La2Pt4GaAl3 (P-4m2) by r2SCAN meta-GGA -> volume 19.5 Å³/atom
Y3WC3 (Cmcm) by r2SCAN meta-GGA -> formation energy -0.47 eV/atom
Eu3IrO7 (Cmcm) by r2SCAN meta-GGA -> electrons per atom (filled shells, Eu 5d) 1.1, band centre from the Fermi level (filled shells, Eu 5d) -3.64 eV, electrons per atom (filled shells, Eu 4f) 6.3, band centre from the Fermi level (filled shells, Eu 4f) -1.14 eV, electrons per atom (filled shells, Ir 5d) 6.3, band centre from the Fermi level (filled shells, Ir 5d) -4.64 eV
Ti2Cu3Ga3 (Pmmm) by r2SCAN meta-GGA -> interband ε2 (0.5 eV) 70, interband ε2 (0.75 eV) 38, interband ε2 (1 eV) 26, interband ε2 (1.25 eV) 18, interband ε2 (1.5 eV) 15, interband ε2 (2 eV) 13